Mg₇PtV₁₆O₄₈ (P1̄), (101)-oriented surface by r2SCAN → surface energy 0.8 J/m²
Zn₃BeTe₄ (R3m), (112̄0)-oriented surface by r2SCAN+rVV10 → surface energy 0.4 J/m²